Computed values

crystal	symmetry	case	theory	remark	result
α-quartz SiO2	-	N(O)-Ga(Si), charge +1, spin 1/2, about C1 symmetry, nucleus: Si with 4 O at 1.58 to 1.73 Å, 2.83 Å from the atom with the most spin	HSE	-	spin-up minus spin-down electron count in the atom's Voronoi cell 0.004 electrons; l = 0 projected spin population in the atom's PAW sphere -0.001 electrons; p contribution to the site's PAW-sphere spin magnetisation -0.002 electrons; d-projected spin magnetization within the atom's PAW sphere 0.002 electrons
diamond cubic Si	Fd-3m	Au on Si's site next to interstitial C, charge -2, spin 1/2, about Cs symmetry, nucleus: Au with 5 Si at 2.42 to 2.52 Å, part of the defect, 3.48 Å from the atom with the most spin	r2SCAN on HSE06 geometries	another electronic state than HSE06's	spin-up minus spin-down electron count in the atom's Voronoi cell 0.102 electrons
4H-SiC	P6_3mc	V(Si)-P(Si), 4H polytype, charge 0, spin 3/2, on the hexagonal site of Si and the quasi-cubic site of Si, about Cs symmetry, nucleus: Si with 4 C at 1.84 to 1.91 Å, 1.84 Å from the atom with the most spin, mean of 2 alike	PBEsol on HSE06 geometries	-	spin-up minus spin-down electron count in the atom's Voronoi cell 0.015 electrons
monoclinic HfO2	P21/c	Mg on Hf's site next to a vacancy of O, charge -1, spin 1/2, on the O site with 3 Hf at a mean 2.08 Å, about C1 symmetry, nucleus: Hf with 6 O at 2.04 to 2.23 Å, 3.39 Å from the atom with the most spin	PBEsol on HSE06 geometries	-	spin-up minus spin-down electron count in the atom's Voronoi cell 0.236 electrons
beta-Si3N4	P63/m	Fe on Si's site, charge +1, spin 5/2, about Cs symmetry, nucleus: Si with 4 N at 1.71 to 1.76 Å, 3.23 Å from the atom with the most spin	DD-PBE0 on HSE06 geometries	a state with opposed spins is lower; not HSE06's ground state	spin-up minus spin-down electron count in the atom's Voronoi cell 0.009 electrons